{"compound": "OSG network (SiCOH) of composition Si27C18O45H54 with 1.5 silicon atoms per CH3 group", "system": "reaction Si-CH3 + HCl → Si-Cl + CH4 of one molecule with one Si-CH3 bond, attack at the Si of one SiO3C1 unit, 1.85 Å bond taken as typical, leaving C attached to 3 H and 1 Si at 108°, 112° and 113° to this bond", "method": "transition-state theory on r2SCAN+rVV10", "remark": "not checked against measurements; the glass is a bond-switching model; no tunnelling or back reaction", "log10 prefactor (s⁻¹, incl. ZPE term, 25 °C)": 11.8, "decadic logarithm of the rate coefficient in s⁻¹ for a molecule in the site neighbouring the bond at 400 °C": -2.7, "log10 per-bond rate (s⁻¹, equilibrated with 1 bar of gas, 400 °C)": -7.1, "log10 prefactor (s⁻¹, incl. ZPE term, 400 °C)": 12.2, "decadic logarithm of the rate coefficient in s⁻¹ for a molecule in the site neighbouring the bond at 900 °C": 3.7, "log10 per-bond rate (s⁻¹, equilibrated with 1 bar of gas, 900 °C)": -1.6}